| Compound | Symmetry | System | Functional | Remark | E_vac − E_VBM [eV] | measured |
|---|---|---|---|---|---|---|
| MgPSe3 | - | point defect S(Se) in a sheet, 1 in every 24 substituted | r2SCAN | - | 6.28 | - |
| InZnVF6 | #149 | (11-20)-oriented surface, 5.3 Å thick | HSE06 | - | 6.70 | - |
| BaCdOS | - | slab model of the (11-20) surface, thickness ≈ 8 Å, indices referred to the ordered cell | PBEsol | - | 4.60 | - |
| ZnInNO | #29 | (100)-oriented surface, 5.9 Å thick | r2SCAN+D3(BJ)-ATM | - | 5.19 | - |
| SnS | #87 | (110)-oriented surface, 11.8 Å thick | HSE06 | - | 5.69 | SnS (Pnma): ionisation energy 4.71 eV (single crystal, 300 K, XPS) |
| RbLi2InCl6 | R-3 | (11-20) surface, 12.7 Å film | vdW-DF-C09 | - | 7.18 | - |
| BeAg2I4 | #121 | (101)-oriented surface, 11.2 Å thick | SCAN+rVV10 | - | 6.29 | - |
| TaIrO4 | #12 | (100)-oriented surface, 5.9 Å thick | PBEsol | - | 6.41 | - |
| Rb2K2CdP2 | R-3m | (11-20) surface, 14.5 Å film | r2SCAN | - | 2.71 | - |
| RbTlI2 | #160 | (11-20)-oriented surface, 12.3 Å thick | r2SCAN | - | 5.28 | - |
| ordered Cd0.5Zn0.5O | #36 | (010)-oriented surface, 12.6 Å thick | HSE12 | - | 6.34 | - |
| KSnBr3 | #63 | (100)-oriented surface, 8.6 Å thick | HLE16 | - | 6.47 | - |
| Mg2C | #225 | (110)-oriented surface, 15.3 Å thick | HSE06 | - | 4.32 | - |
| InSbO3 | R3m | (11-20) surface, 11.9 Å film | HSE12s | doubtful: the cells may differ in a second way, such as a distortion that only some of them made, so their differences needn't come from the stated change | 7.69 | - |
| MgSeO3 | #62 | (100)-oriented surface, 8.8 Å thick | PBEsol | - | 6.70 | - |
| InGaSSe | #31 | (100)-oriented surface, 9.7 Å thick | PBEsol | - | 5.63 | - |
| Ca2MgAsSb | #36 | (100)-oriented surface, 6.6 Å thick | r2SCAN+D3(BJ) | - | 3.95 | - |
| LiTlSe2 | #122 | (110)-oriented surface, 4.2 Å thick | sX-LDA | - | 6.42 | - |
| CsBr | - | slab model of the (10-10) surface, around 13 Å in thickness | HSEsol | - | 5.50 | - |
| MgHgZnTe3 | Cm | (010) surface, 8.9 Å film | BEEF-vdW | - | 5.55 | - |
| LaCN2F | - | slab model of the (110) surface, around 13 Å in thickness, indices relative to the ordered structure's axes, outermost F exchanged for H | HSEsol | - | 5.96 | - |
| CsVSe2 | C2/c | (001) surface, 10.6 Å film | HSE06 | doubtful: this k-mesh is coarse for a metal | 4.74 | - |
| ordered MoSe0.5S1.5 | #6 | 2D form, layer count 1 | r2SCAN+D3(BJ) | doubtful | 6.17 | - |
| BeCdSe2 | #26 | (010)-oriented surface, 7.0 Å thick | HSE12s | - | 6.06 | - |
| SnBr2 | #164 | 2D form, 4-layer stack | LDA | - | 6.47 | - |
| Sr2Ca2Bi2S | I4/mmm | (100) surface, 10.3 Å film | r2SCAN | - | 3.28 | - |
| Te2SeO7 | - | 2D form | mBEEF | - | 8.66 | - |
| CuGa2AsSe2 | Cmc21 | (010) surface, 6.8 Å film | PBEsol | - | 4.96 | - |
| LiTl2GaF6 | #164 | (11-20)-oriented surface, 5.9 Å thick | r2SCAN | - | 7.36 | - |
| ordered In0.25Al0.75As | #156 | (11-20)-oriented surface, 8.2 Å thick | r2SCAN | - | 5.62 | - |
| SnGe | P63mc | (10-10) surface, 15.0 Å film, hydrogen-capped | PBEsol | - | 4.36 | - |
| GeSiN2O | #9 | (010)-oriented surface, 5.6 Å thick | LDA | - | 6.63 | - |